DFT results

At the rSCAN level, Pd5Al3 (P63/mcm, No. 193) shows an electronic DOS in a window of about ±0.4 eV centered on the Fermi energy of 0.317 states/eV per atom. At the DFT (PBEsol) level, Ca2AgZn5 (P21/m, No. 11) shows an electronic DOS in a window of about ±0.4 eV centered on the Fermi energy of 0.476 states/eV per atom. At the DFT (r2SCAN) level, a neutral H interstitial in Hf6O (R-3, No. 148) (28-atom cell) shows an electronic DOS in a window of about ±0.4 eV centered on the Fermi energy of 0.537 states/eV per atom. According to SG4, Se substituting for Sb (site 2 of 2) in Sc4AsSb3 (Cmmm) (1 in 12) has an electronic DOS in a window of about ±0.4 eV centered on the Fermi energy of 0.238 states/eV per atom. According to DFT (PBEsol), a neutral missing Co atom (next to 8 Co and 4 Cu) in Co3Cu (P4/mmm, No. 123) (32-atom cell) has an electronic DOS in a window of about ±0.4 eV centered on the Fermi energy of 1.092 states/eV per atom, a spin polarization near the Fermi level of -64.73 %, a net μ_spin per cell of 37.01 μB and a max. atomic spin moment m_s of 1.697 μB. According to DFT (PBEsol), Ag substituting for Ni in SrNi2Ge (P63/mmc) (1 in 16) has an electronic DOS in a window of about ±0.4 eV centered on the Fermi energy of 0.603 states/eV per atom. According to DFT (PBEsol), PtPd12Bi3 (P4/mmm, No. 123) has an electronic DOS in a window of about ±0.4 eV centered on the Fermi energy of 0.782 states/eV per atom. According to DFT (r2SCAN), Hf2TiVMo8 (P-4m2, No. 115) has an electronic DOS in a window of about ±0.4 eV centered on the Fermi energy of 0.642 states/eV per atom and an enthalpy of mixing ΔH_mix from the P-4m2 end members TiV3Mo8 and Hf3TiMo8 of 4.270 meV atom⁻¹. At the OFR2 level, a neutral Ga vacancy (5-fold site) in BaAu2Ga2 (P4/nmm) (40-atom cell) shows an electronic DOS in a window of about ±0.4 eV centered on the Fermi energy of 0.514 states/eV per atom. According to hybrid DFT (HSE06), a neutral Ni-on-Ti antisite (next to 4 Co, 2 Ni and 5 Si) in Ti2CoNiSi2 (Pmc21) (24-atom cell) (remark: doubtful: the average over energy may be far from the value at the Fermi level itself, and can even change the other way) has an electronic DOS in a window of about ±0.4 eV centered on the Fermi energy of 0.448 states/eV per atom. At the hybrid DFT (HSE06) level, an O substitutional on C in TaMo4CN4 (P3m1, No. 156) (1 in 4) shows an electronic DOS in a window of about ±0.4 eV centered on the Fermi energy of 0.332 states/eV per atom. At the DFT (PBEsol) level, Si substituting for C (site 1 of 2) in TaNb2C3 (C2/m) (1 in 18) shows an electronic DOS in a window of about ±0.4 eV centered on the Fermi energy of 0.347 states/eV per atom. According to DFT (PBEsol), an As substitutional on Ge in BaIrGe (P4/nmm, No. 129) (1 in 16) has an electronic DOS in a window of about ±0.4 eV centered on the Fermi energy of 0.598 states/eV per atom. At the DFT (PBEsol) level, Pd substituting for Pt (site 2 of 4) in Ca2HfPt7P3 (F222) (1 in 14) shows an electronic DOS in a window of about ±0.4 eV centered on the Fermi energy of 0.335 states/eV per atom. According to rMS-RPBEl, an Ir substitutional on Zr (6-fold site) in hexagonal zirconium monoxide (1 in 27) has an electronic DOS in a window of about ±0.4 eV centered on the Fermi energy of 0.141 states/eV per atom. According to DFT (PBEsol), Nb2RhAl3 (P63/mmc, No. 194) has an electronic DOS in a window of about ±0.4 eV centered on the Fermi energy of 0.568 states/eV per atom, a shear modulus (VRH average) of 100.5 GPa, a VRH Young's modulus of 252.9 GPa, a stiffness matrix element C11 of 301.7 GPa, a stiffness matrix element C12 of 87.37 GPa and a stiffness matrix element C13 of 123.6 GPa. At the DFT (r2SCAN) level, Mn3Ge (P63/mmc, No. 194) shows an electronic DOS in a window of about ±0.4 eV centered on the Fermi energy of 0.710 states/eV per atom, a spin polarization near the Fermi level of -29.54 % and a max. atomic spin moment m_s of 3.583 μB. Experimentally, it has an ordered moment of 2.4 μB (D0_19, for Mn, 77 K, composition Mn3.4Ge). At the DFT (PBEsol) level, a neutral Lu vacancy (17-fold site) in Lu5Si3O (Fmmm) (36-atom cell) shows an electronic DOS in a window of about ±0.4 eV centered on the Fermi energy of 0.528 states/eV per atom. According to r2SCAN+D3(BJ), a C substitutional on N (site 2 of 6) in HfZrTi4N6 (P3m1, No. 156) (1 in 24) has an electronic DOS in a window of about ±0.4 eV centered on the Fermi energy of 0.377 states/eV per atom. According to TASK, a neutral N vacancy (6-fold site) in Zr4N5 (C2/m) (27-atom cell) has an electronic DOS in a window of about ±0.4 eV centered on the Fermi energy of 0.245 states/eV per atom. According to DFT (r2SCAN), neutral Fe on the Ti site (site 2 of 2) in Ti3FeS6 (P-31c, No. 163) (40-atom cell) has an electronic DOS in a window of about ±0.4 eV centered on the Fermi energy of 0.462 states/eV per atom, a spin polarization near the Fermi level of -46.97 %, a net μ_spin per cell of 19.76 μB and a max. atomic spin moment m_s of 3.530 μB. According to DFT (PBEsol), a neutral La-on-Y antisite (site 4 of 5) in LaY14Zr (P4/mmm) (32-atom cell) has an electronic DOS in a window of about ±0.4 eV centered on the Fermi energy of 1.482 states/eV per atom. At the r2SCAN+SOC level, Se substituting for N (site 1 of 3) in TaW4N5 (P-6m2) (1 in 20) (remark: doubtful: the cells may differ in a second way, such as a distortion that only some of them made, so their differences needn't come from the stated change) shows an electronic DOS in a window of about ±0.4 eV centered on the Fermi energy of 0.384 states/eV per atom. According to DFT (r2SCAN), VSiSb (P4/nmm, No. 129) has an electronic DOS in a window of about ±0.4 eV centered on the Fermi energy of 0.248 states/eV per atom.